ZrSiO4 (space group P21/m)
functional: DFT-PBE
remark: doubtful: it includes the strain energy of another functional's geometry
formation energy: -2.9 eV/atom
observed: ZrSiO4 (phase not stated): formation enthalpy = -2033.4 kJ/mol (298 K)

Zr<sub>2</sub>Ta<sub>3</sub>C<sub>5</sub> (space group R-3m, No. 166)
functional: MACE-MPA-0 (machine-learned potential)
formation energy: -0.8 eV/atom

Sc<sub>2</sub>InGaO<sub>6</sub> (space group R3, No. 146)
functional: DFT-PBE
remark: doubtful: it includes the strain energy of another functional's geometry
formation energy: -2.6 eV/atom

double perovskite La<sub>2</sub>CrFeO<sub>6</sub> (space group R-3, No. 148)
functional: DFT-PBEsol
formation energy: -2.7 eV/atom

SnSi2GeSe8 (space group P2)
functional: DFT-PBEsol
formation energy: -0.3 eV/atom

FePtNi<sub>2</sub> (space group F-43m, No. 216)
functional: DFT-PBEsol
remark: doubtful
formation energy: 0.2 eV/atom

Sn2GeSiO8 (space group P-4m2)
functional: DFT-PBEsol
formation energy: -1.7 eV/atom

Pt<sub>2</sub>AgIn (space group P4/mmm, No. 123)
functional: MACE-MPA-0 (machine-learned potential)
formation energy: -0.3 eV/atom